{"compound": "Fe₂CoNiB₄", "space_group": "Pm, No. 6", "system": "Al on the B site (Al_B) (next to 2 B, 2 Co, 3 Fe and 2 Ni), 6.25% Al doping", "method": "LDA", "N(E) within ~0.4 eV of EF [states/eV per atom]": 0.559, "degree of spin polarisation around EF [%]": -26.75, "net spin magnetic moment per cell [Bohr magnetons]": 3.353, "maximum atom-resolved spin moment [Bohr magnetons]": 0.537}
{"compound": "As₂Se₃", "space_group": "C2/m, No. 12", "system": "ultrathin sheet, layer count 2", "method": "PBEsol+D3", "remark": "doubtful: the k-points may have missed a band edge, or a crossing of bands", "ionization potential [eV]": 5.03}
{"compound": "Hf₂ZrTiO₈", "space_group": "C222, No. 21", "method": "SevenNet-l3i5 (machine-learned potential)", "mean atomic volume [Å³ per atom]": 13.7}
{"compound": "Mg5ZnO6", "space_group": "P31m", "method": "LAK", "calculated band gap Eg [eV]": 3.82}
{"compound": "SnPtSe₄", "system": "ultrathin sheet", "method": "HSE06", "ionization potential [eV]": 6.10}
{"compound": "1T-TiSSe", "space_group": "P3m1, No. 156", "system": "ultrathin sheet, layer count 3", "method": "LDA", "calculated band gap Eg [eV]": 0.00}
{"compound": "HfTi₂N₃", "space_group": "I4/mmm, No. 139", "system": "(110) slab, film thickness 8.7 Å", "method": "PBE", "N(E) within ~0.2 eV of EF [states/eV per atom]": 0.485}
{"compound": "Pt", "space_group": "Fm-3m", "method": "rVV10", "N(E) within ~0.2 eV of EF [states/eV per atom]": 1.875, "Fermi-surface average of vF [10⁵ m/s]": 4.058}